{"compound": "monoclinic HfO2(010) between TiN(001) electrodes with 3.7 more O per nm²", "system": "Al on N's site (2.4 Å into the monoclinic HfO2(010) from the electrode's outer plane; nearest its centre are Al at 0.0 Å, O at 1.8 Å and O at 1.9 Å) in a stack", "method": "PBEsol on r2SCAN geometries", "remark": "atoms' shifts narrowly missed their lab check; one small model of the interface; includes a wider rearrangement of the stack; atoms move off their sites", "initial-state Hf 4f core-level shift (CLS) in binding energy due to the defect for a single atom at 3.0 Å from its centre (higher in value of 2 inequivalent sites there) [eV]": 0.76, "initial-state O 1s XPS shift produced by the defect at a single atomic site 3.1 Å from its center [eV]": -0.09, "initial-state O 1s XPS shift produced by the defect at a single atomic site 3.2 Å from its center [eV]": -0.03, "initial-state Ti 2p XPS shift produced by the defect at a single atomic site 3.2 Å from its center [eV]": -0.66, "initial-state Hf 4f XPS shift produced by the defect at a single atomic site 3.3 Å from its center [eV]": 0.33, "initial-state Ti 2p core-level shift (CLS) in binding energy due to the defect for a single atom at 3.3 Å from its centre (lower in value of 2 inequivalent sites there) [eV]": -0.53}